Task: estimate the GGA-PBEsol result for La3 Os1 (space group Pnma) (r2SCAN structure, axes c < a < b).
Answer: ballistic conductance per unit area across the (111) plane 0.248 ×10¹⁵ S/m²

Task: estimate the r²SCAN result for Ni4 Si1 Y1 (space group Cmmm) (r2SCAN structure, axes c < a < b).
Answer: ballistic conductance per unit area across the (111) plane 0.660 ×10¹⁵ S/m²

Task: estimate the r²SCAN result for Heusler Pd2HfAl (r2SCAN structure) (remark: the lattice has imaginary phonons at 295 K in one or more functionals).
Answer: ballistic conductance per unit area across the (001) plane 0.595 ×10¹⁵ S/m², ballistic conductance per unit area across the (110) plane 0.674 ×10¹⁵ S/m² and ballistic conductance per unit area across the (111) plane 0.726 ×10¹⁵ S/m²

Q: What does HSE06 give for Hg1 Pd5 Se1 (space group P4/mmm) (r2SCAN structure)?
A: The ballistic conductance per unit area across the (001) plane is 0.241 ×10¹⁵ S/m², the ballistic conductance per unit area across the (100) plane is 0.253 ×10¹⁵ S/m², the ballistic conductance per unit area across the (110) plane is 0.258 ×10¹⁵ S/m², the ballistic conductance per unit area across the (101) plane is 0.263 ×10¹⁵ S/m² and the ballistic conductance per unit area across the (111) plane is 0.258 ×10¹⁵ S/m².

Task: estimate the r²SCAN result for SrIr2B2 (space group Fddd) (r2SCAN structure, axes a < b < c).
Answer: ballistic conductance per unit area across the (111) plane 0.184 ×10¹⁵ S/m²

Q: What does LAK give for H3 Ni1 Zr1 (space group Cmcm) (r2SCAN structure, axes a < c < b)?
A: The ballistic conductance per unit area across the (111) plane is 0.573 ×10¹⁵ S/m².

Q: What does r²SCAN give for B3 Re7 (space group P63mc) (r2SCAN structure)?
A: The ballistic conductance per unit area across the (0001) plane is 0.504 ×10¹⁵ S/m², the ballistic conductance per unit area across the (10-10) plane is 0.450 ×10¹⁵ S/m², the ballistic conductance per unit area across the (11-20) plane is 0.448 ×10¹⁵ S/m² and the ballistic conductance per unit area across the (10-11) plane is 0.492 ×10¹⁵ S/m².

Q: What does LAK give for Ti2Cd (space group I4/mmm) (r2SCAN structure)?
A: The ballistic conductance per unit area across the (001) plane is 0.232 ×10¹⁵ S/m², the ballistic conductance per unit area across the (100) plane is 0.365 ×10¹⁵ S/m², the ballistic conductance per unit area across the (110) plane is 0.392 ×10¹⁵ S/m², the ballistic conductance per unit area across the (101) plane is 0.364 ×10¹⁵ S/m² and the ballistic conductance per unit area across the (111) plane is 0.392 ×10¹⁵ S/m².

Task: estimate the r²SCAN result for Y3Cu4Ge4 (space group Immm) (r2SCAN structure, axes a < b < c).
Answer: ballistic conductance per unit area across the (111) plane 0.285 ×10¹⁵ S/m²

Task: estimate the GGA-PBEsol result for Cd2 Pd1 Sr1 (space group Cmcm) (r2SCAN structure, axes a < c < b).
Answer: ballistic conductance per unit area across the (001) plane 0.572 ×10¹⁵ S/m², ballistic conductance per unit area across the (100) plane 0.488 ×10¹⁵ S/m², ballistic conductance per unit area across the (010) plane 0.322 ×10¹⁵ S/m², ballistic conductance per unit area across the (110) plane 0.488 ×10¹⁵ S/m², ballistic conductance per unit area across the (101) plane 0.532 ×10¹⁵ S/m² and ballistic conductance per unit area across the (011) plane 0.514 ×10¹⁵ S/m²

Task: estimate the HSE06 result for Rh2 Si1 (space group Pnma) (r2SCAN structure, axes b < a < c).
Answer: ballistic conductance per unit area across the (111) plane 0.456 ×10¹⁵ S/m²

Q: What does GGA-PBEsol give for CuAu-type NbIr (r2SCAN structure) (remark: the lattice has imaginary phonons at 295 K in one or more functionals)?
A: The ballistic conductance per unit area across the (001) plane is 1.13 ×10¹⁵ S/m², the ballistic conductance per unit area across the (100) plane is 1.21 ×10¹⁵ S/m², the ballistic conductance per unit area across the (110) plane is 1.34 ×10¹⁵ S/m², the ballistic conductance per unit area across the (101) plane is 1.29 ×10¹⁵ S/m² and the ballistic conductance per unit area across the (111) plane is 1.34 ×10¹⁵ S/m².

Q: What does r2SCAN + spin-orbit coupling give for A15 Mo3Ge (space group Pm-3n) (remark: not checked against measurements)?
A: The ballistic conductance per unit area across the (001) plane is 0.814 ×10¹⁵ S/m², the ballistic conductance per unit area across the (110) plane is 0.771 ×10¹⁵ S/m², the ballistic conductance per unit area across the (111) plane is 0.770 ×10¹⁵ S/m² and the ballistic conductance per area, mean over all planes is 0.785 ×10¹⁵ S/m².

Task: estimate the r²SCAN result for LaPd2Si2 (space group I4/mmm) (remark: not checked against measurements).
Answer: ballistic conductance per unit area across the (001) plane 0.735 ×10¹⁵ S/m², ballistic conductance per unit area across the (100) plane 0.524 ×10¹⁵ S/m², ballistic conductance per unit area across the (110) plane 0.514 ×10¹⁵ S/m², ballistic conductance per unit area across the (101) plane 0.585 ×10¹⁵ S/m², ballistic conductance per unit area across the (111) plane 0.545 ×10¹⁵ S/m² and ballistic conductance per area, mean over all planes 0.615 ×10¹⁵ S/m²

Task: estimate the HSE06 result for Pd3 Se2 Tl2 (space group R-3m) (r2SCAN structure).
Answer: ballistic conductance per unit area across the (0001) plane 0.298 ×10¹⁵ S/m², ballistic conductance per unit area across the (10-10) plane 0.317 ×10¹⁵ S/m², ballistic conductance per unit area across the (11-20) plane 0.320 ×10¹⁵ S/m² and ballistic conductance per unit area across the (10-11) plane 0.302 ×10¹⁵ S/m²

Task: estimate the HSE06 result for Au2 Be1 (space group I4/mmm) (r2SCAN structure).
Answer: ballistic conductance per unit area across the (001) plane 0.841 ×10¹⁵ S/m², ballistic conductance per unit area across the (100) plane 0.876 ×10¹⁵ S/m², ballistic conductance per unit area across the (110) plane 0.849 ×10¹⁵ S/m², ballistic conductance per unit area across the (101) plane 0.866 ×10¹⁵ S/m² and ballistic conductance per unit area across the (111) plane 0.865 ×10¹⁵ S/m²

Task: estimate the r²SCAN result for BaRu3Sn6 (space group Cmcm) (r2SCAN structure, axes c < a < b).
Answer: ballistic conductance per unit area across the (001) plane 0.308 ×10¹⁵ S/m², ballistic conductance per unit area across the (100) plane 0.186 ×10¹⁵ S/m², ballistic conductance per unit area across the (010) plane 0.0554 ×10¹⁵ S/m², ballistic conductance per unit area across the (110) plane 0.179 ×10¹⁵ S/m², ballistic conductance per unit area across the (101) plane 0.290 ×10¹⁵ S/m² and ballistic conductance per unit area across the (011) plane 0.303 ×10¹⁵ S/m²

Q: What does r2SCAN + spin-orbit coupling give for SrCd2Ga2 (space group I4/mmm) (r2SCAN structure)?
A: The ballistic conductance per unit area across the (001) plane is 0.589 ×10¹⁵ S/m², the ballistic conductance per unit area across the (100) plane is 0.450 ×10¹⁵ S/m², the ballistic conductance per unit area across the (110) plane is 0.454 ×10¹⁵ S/m², the ballistic conductance per unit area across the (101) plane is 0.480 ×10¹⁵ S/m² and the ballistic conductance per unit area across the (111) plane is 0.467 ×10¹⁵ S/m².

Task: estimate the TASK result for CrB-type ZrAl (remark: not checked against measurements).
Answer: ballistic conductance per unit area across the (111) plane 0.693 ×10¹⁵ S/m² and ballistic conductance per area, mean over all planes 0.569 ×10¹⁵ S/m²

Task: estimate the r²SCAN result for Ni2 Si2 Y1 (space group I4/mmm) (r2SCAN structure).
Answer: ballistic conductance per unit area across the (001) plane 0.787 ×10¹⁵ S/m², ballistic conductance per unit area across the (100) plane 0.670 ×10¹⁵ S/m², ballistic conductance per unit area across the (110) plane 0.640 ×10¹⁵ S/m², ballistic conductance per unit area across the (101) plane 0.714 ×10¹⁵ S/m² and ballistic conductance per unit area across the (111) plane 0.669 ×10¹⁵ S/m²

Q: What does LAK give for FeSi-type rhenium monosilicide (r2SCAN structure)?
A: The ballistic conductance per unit area across the (001) plane is 0.582 ×10¹⁵ S/m², the ballistic conductance per unit area across the (110) plane is 0.560 ×10¹⁵ S/m² and the ballistic conductance per unit area across the (111) plane is 0.577 ×10¹⁵ S/m².

Task: estimate the HSE06 result for Bi1 O2 Y2 (space group I4/mmm) (r2SCAN structure).
Answer: ballistic conductance per unit area across the (001) plane 0.0132 ×10¹⁵ S/m², ballistic conductance per unit area across the (100) plane 0.317 ×10¹⁵ S/m², ballistic conductance per unit area across the (110) plane 0.397 ×10¹⁵ S/m², ballistic conductance per unit area across the (101) plane 0.305 ×10¹⁵ S/m² and ballistic conductance per unit area across the (111) plane 0.389 ×10¹⁵ S/m²

Q: What does r2SCAN + spin-orbit coupling give for Bi3 Cu1 Zr5 (space group P63/mcm) (r2SCAN structure)?
A: The ballistic conductance per unit area across the (0001) plane is 0.440 ×10¹⁵ S/m², the ballistic conductance per unit area across the (10-10) plane is 0.198 ×10¹⁵ S/m², the ballistic conductance per unit area across the (11-20) plane is 0.202 ×10¹⁵ S/m² and the ballistic conductance per unit area across the (10-11) plane is 0.378 ×10¹⁵ S/m².

Task: estimate the r²SCAN result for barium metal (space group Cmcm) (r2SCAN structure, axes a < c < b) (remark: the structure isn't fully relaxed; the lattice has imaginary phonons at 295 K in one or more functionals).
Answer: ballistic conductance per unit area across the (001) plane 0.225 ×10¹⁵ S/m², ballistic conductance per unit area across the (100) plane 0.227 ×10¹⁵ S/m², ballistic conductance per unit area across the (010) plane 0.215 ×10¹⁵ S/m², ballistic conductance per unit area across the (110) plane 0.226 ×10¹⁵ S/m², ballistic conductance per unit area across the (101) plane 0.238 ×10¹⁵ S/m² and ballistic conductance per unit area across the (011) plane 0.234 ×10¹⁵ S/m²

Q: What does r2SCAN + spin-orbit coupling give for Lu1 Pb3 (space group Pm-3m) (r2SCAN structure)?
A: The ballistic conductance per unit area across the (001) plane is 0.535 ×10¹⁵ S/m², the ballistic conductance per unit area across the (110) plane is 0.531 ×10¹⁵ S/m² and the ballistic conductance per unit area across the (111) plane is 0.522 ×10¹⁵ S/m².

Task: estimate the HSE06 result for IrIn3 (space group Pnma) (r2SCAN structure, axes c < a < b).
Answer: ballistic conductance per unit area across the (001) plane 0.341 ×10¹⁵ S/m², ballistic conductance per unit area across the (100) plane 0.343 ×10¹⁵ S/m², ballistic conductance per unit area across the (010) plane 0.362 ×10¹⁵ S/m², ballistic conductance per unit area across the (110) plane 0.331 ×10¹⁵ S/m², ballistic conductance per unit area across the (101) plane 0.328 ×10¹⁵ S/m² and ballistic conductance per unit area across the (011) plane 0.331 ×10¹⁵ S/m²

Task: estimate the RPBE result for PtIn2 (space group Fm-3m) (remark: not checked against measurements).
Answer: ballistic conductance per unit area across the (001) plane 0.764 ×10¹⁵ S/m², ballistic conductance per unit area across the (110) plane 0.733 ×10¹⁵ S/m², ballistic conductance per unit area across the (111) plane 0.769 ×10¹⁵ S/m² and ballistic conductance per area, mean over all planes 0.754 ×10¹⁵ S/m²

Q: What does GGA-PBEsol give for YAuAl (space group Pnma) (r2SCAN structure, axes b < a < c)?
A: The ballistic conductance per unit area across the (001) plane is 0.319 ×10¹⁵ S/m², the ballistic conductance per unit area across the (100) plane is 0.332 ×10¹⁵ S/m², the ballistic conductance per unit area across the (010) plane is 0.550 ×10¹⁵ S/m², the ballistic conductance per unit area across the (110) plane is 0.493 ×10¹⁵ S/m², the ballistic conductance per unit area across the (101) plane is 0.332 ×10¹⁵ S/m² and the ballistic conductance per unit area across the (011) plane is 0.514 ×10¹⁵ S/m².

Task: estimate the LAK result for Sn1 Y1 Zn1 (space group P63/mmc) (r2SCAN structure).
Answer: ballistic conductance per unit area across the (0001) plane 0.0938 ×10¹⁵ S/m², ballistic conductance per unit area across the (10-10) plane 0.161 ×10¹⁵ S/m², ballistic conductance per unit area across the (11-20) plane 0.161 ×10¹⁵ S/m² and ballistic conductance per unit area across the (10-11) plane 0.161 ×10¹⁵ S/m²

Q: What does GGA-PBEsol give for La1 Rh1 Zn1 (space group Pnma) (r2SCAN structure, axes b < a < c)?
A: The ballistic conductance per unit area across the (111) plane is 0.368 ×10¹⁵ S/m².

Task: estimate the HSE06 result for Ag2 Ca1 (space group Imma) (r2SCAN structure, axes a < b < c).
Answer: ballistic conductance per unit area across the (111) plane 0.546 ×10¹⁵ S/m²

Task: estimate the LAK result for Pd5AgP (space group P4/mmm) (r2SCAN structure).
Answer: ballistic conductance per unit area across the (001) plane 0.577 ×10¹⁵ S/m², ballistic conductance per unit area across the (100) plane 0.518 ×10¹⁵ S/m², ballistic conductance per unit area across the (110) plane 0.557 ×10¹⁵ S/m², ballistic conductance per unit area across the (101) plane 0.545 ×10¹⁵ S/m² and ballistic conductance per unit area across the (111) plane 0.554 ×10¹⁵ S/m²